First-principles data

With TASK on r2SCAN+rVV10 geometries, we obtain for (001)-oriented polar orthorhombic Hf<sub>0.5</sub>Zr<sub>0.5</sub>O<sub>2</sub> (space group Pca2_1) between short-circuited (110)-oriented molybdenum electrodes (8 cation planes thick, ordered alloy, bcc Mo strained to fit the film, abrupt single-domain model, polarization counted from cubic fluorite, with 1/2 O removed for each outermost cation at its top interface) (remark: not checked against measurements) a difference between the polarities in the two interfaces' mean electron barrier (polarized up minus down) of -0.22 eV.
Calculations on (111)-oriented polar orthorhombic Hf<sub>0.5</sub>Zr<sub>0.5</sub>O<sub>2</sub> (space group Pca2_1) between short-circuited (0001)-oriented ruthenium electrodes (6 cation planes thick, ordered alloy, hcp Ru strained to fit the film, abrupt single-domain model, polarization counted from cubic fluorite, with 1 O added for each outermost cation at its top interface) with RPBE on r2SCAN+rVV10 geometries (remark: not checked against measurements) yield a difference between the polarities in the two interfaces' mean electron barrier (polarized up minus down) of -0.06 eV and an energy difference between the polarities (polarized up minus down) of -0.49 J/m².
With r2SCAN+rVV10, we obtain for a shorted capacitor of tetragonal (P4mm) PbTiO3 (001) between Pt(001) electrodes (17 cation planes thick, ending in TiO2, fcc Pt strained to fit the film, abrupt single-domain model, with Nb in place of all the outermost cations at its top interface) (remark: not checked against measurements) a difference between the polarities in the two interfaces' mean electron barrier (polarized up minus down) of 0.36 eV, an energy difference between the polarities (polarized up minus down) of -0.67 J/m² and a voltage on the top electrode that makes both polarities equally stable (to first order) of 0.36 V.
Calculations on a shorted capacitor of polar (Pca21) Hf0.5Zr0.5O2 (001) between Ti-ended TiN(111) electrodes (8 cation planes thick, ordered alloy, rock-salt TiN strained to fit the film, abrupt single-domain model, polarization counted from cubic fluorite, with 1/2 F added for each outermost cation at its top interface) with r2SCAN+rVV10 (remark: not checked against measurements; sensitive to spin) yield a difference between the polarities in the two interfaces' mean electron barrier (polarized up minus down) of 0.30 eV.